- V₅RhAl₂ (P-4m2): MACE-MPA-0 (machine-learned potential) lowest optical phonon frequency at Γ (imaginary shown as negative) 106.8 1/cm
- VPt (P4/mmm), (001) plane strained biaxially by +2%: PET-OMat-S (machine-learned potential) lowest optical phonon frequency at Γ (imaginary shown as negative) 158.0 1/cm